Calculated properties

Ag2CdGeTe2Se2 (C2), free carriers (electrons) by HSE06 with spin–orbit coupling → highest power factor over relaxation time (with a coefficient of at least 100 microvolt per K, 300 K) 1.2 ×10¹⁰ W/(m K² s), highest power factor over relaxation time (with a coefficient of at least 100 microvolt per K, 600 K) 3.3 ×10¹⁰ W/(m K² s), highest power factor over relaxation time (with a coefficient of at least 100 microvolt per K, 900 K) 18 ×10¹⁰ W/(m K² s)
WZ InP, free holes by r2SCAN with spin–orbit coupling → highest power factor over relaxation time (with a coefficient of at least 100 microvolt per K, 300 K) 6.5 ×10¹⁰ W/(m K² s), highest power factor over relaxation time (with a coefficient of at least 100 microvolt per K, 600 K) 24 ×10¹⁰ W/(m K² s)
Ti3GeO8 (C222), free carriers (electrons) by HSE06 with spin–orbit coupling → highest power factor over relaxation time (300 K) 9.8 ×10¹⁰ W/(m K² s), highest power factor over relaxation time (600 K) 21 ×10¹⁰ W/(m K² s), highest power factor over relaxation time (900 K) 30 ×10¹⁰ W/(m K² s)
Sr2CaS3 (P-3m1), free carriers (electrons) by HSE06 with spin–orbit coupling → highest power factor over relaxation time (300 K) 10 ×10¹⁰ W/(m K² s), highest power factor over relaxation time (600 K) 29 ×10¹⁰ W/(m K² s), highest power factor over relaxation time (900 K) 52 ×10¹⁰ W/(m K² s)